Calculations on the reaction Ru(EtCp)(dmpd)* + O* → Ru(cyclo[C(CHCH3)CHCHCHCH])(dmpd)* + OH* on Ru(0001) precovered with 7.5 O per nm² (1.59 nm² cell, dmpd: 2,4-dimethylpentadienyl) with rev-vdW-DF2 (remark: this method missed its lab check on clean surfaces' barriers; the barrier may be too high, as the path starts above the reactants' lowest state) yield an E_a relative to separately adsorbed reactants of 1.50 eV.